DFT results

According to DFT (r2SCAN), orthorhombic ScHfCo10 (Pmmm) has a states at Fermi level with spin-orbit coupling of 0.86 per eV per atom and a cohesive energy with spin-orbit coupling of 4.78 eV/atom.